Simulation summary

V2O5 in P21/m, temperature: 300
functional: Boltzmann equation in r2SCAN+U+rVV10
directionally averaged κL at 300 K (BTE, r2SCAN+U): 5.20 W/m·K
mean phonon linewidth normalized by frequency (Γ/ω) at T = 300 K in r2SCAN+U with dispersion corrections: 2.8 %
off-diagonal share of the phonon thermal conductivity at 300 K in an r2SCAN+U BTE calculation: 11.00 %
experiment: V2O5 (Pmmn): thermal conductivity = 4.4 W/(m K) (298 K)